Simulation summary

Compound & Space group & Functional & Energy of mixing from Sr4Zn3F14 and Ba4Zn3F14 in the P-62m structure [meV/atom] \\
\hline
Ba2Sr2Zn3F14 & P3 & DFT (PBEsol) & 2.648 \\
Zn₃SrBa₃F₁₄ & P31m, #157 & SevenNet-0+D3(BJ) (machine-learned potential) & -9.366 \\